{"formula": "Pb5C4Ge", "sg": "Cm", "xc": "r2SCAN", "mean distance from the Pb site to its first shell of neighbours [Å]": 2.330}
{"formula": "Pb3O4 (lead oxide)", "sg": "P2_1/c", "xc": "rVV10", "mean distance from the Pb site to its first shell of neighbours [Å]": 2.242}
{"formula": "HgPb3S2Te2", "sg": "Cm", "xc": "PBEsol", "mean distance from the Pb site to its first shell of neighbours [Å]": 2.845}
{"formula": "Ba3Sr5Pb16", "sg": "Pm", "case": "on the lattice of Ba3Sr5Sn16", "xc": "PBEsol", "remark": "doubtful: the result may have an error that comes from the set-up or the analysis", "mean distance from the Pb site to its first shell of neighbours [Å]": 3.319}
{"formula": "Pb5S2Te3", "sg": "C2/m", "xc": "r2SCAN", "mean distance from the Pb site to its first shell of neighbours [Å]": 3.156}